With PET-OMAD-S (machine-learned potential), we obtain for NbSi3C4 (space group R3m) a volume of 11 Å³/atom.